Simulation summary

## CuIn2Ge2N5 (Pmmm)
r2SCAN results
cell volume per atom: 13 Å3/atom

## Sr2WO4S (P-1)
r2SCAN results
cell volume per atom: 18 Å3/atom

## IrTa2O7 (P21/c)
r2SCAN+rVV10 results
cell volume per atom: 11 Å3/atom

## Sr5Ca2Hf7(BO3)14 (R3)
PBE0 results
cell volume per atom: 12 Å3/atom

## Rh2GeS5 (C2)
r2SCAN+rVV10 results
calculated smallest direct band-gap energy Eg,dir: 0.91 eV

## MgNb2O6 (magnesium niobate) (P3)
r2SCAN results
density ρ: 5.03 g/cm^3
energy relative to the most stable decomposition products: 89 meV atom⁻¹
E_coh: 6.42 eV atom⁻¹
experiment: MgNb2O6 (columbite, Pbcn): density 5.04 g/cm³

## InV3O8 (C2)
r2SCAN+U results
maximum altermagnetic spin splitting: 0.17 eV
mean altermagnetic band splitting: 0.041 eV
energy of the lowest non-altermagnetic order relative to the lowest altermagnetic order: 0.0 meV per magnetic atom

## In3WO6 (P-1)
r2SCAN+U results
energy relative to the most stable decomposition products: 104 meV atom⁻¹

## LaBiO2 (Cccm)
r2SCAN+rVV10 results
E_f: -2.6 eV atom⁻¹

## Fe2CrRuO6 (R3)
r2SCAN+U results
largest site-resolved magnetic moment: 3.87 μB
magnetization: 0.23 T
energy by which FM order is favored over the best competing order: -88 meV per magnetic atom

## La2Cu2O5 (Pbam)
r2SCAN+U results
m_net per magnetic atom (spins free to rotate): 0.00 μB

## TiW(110) surface (Fd-3m)
r2SCAN+rVV10 results
work function φ: 4.6 eV